DFT results

cubic In₂O₃, Mg_In-Ti_In pair, charge +1, spin 1/2, on the In site with 6 O at a mean 2.18 Å and the In site with 6 O at a mean 2.19 Å, about C1 symmetry, nucleus: In with 6 O at 2.15 to 2.32 Å, 3.65 Å from the atom with the most spin; r²SCAN on HSE06 geometries (remark: a lower, rearranged state exists); ¹¹⁵In nuclear quadrupole coupling constant 170 MHz; Voronoi spin population of the atom -0.002 electrons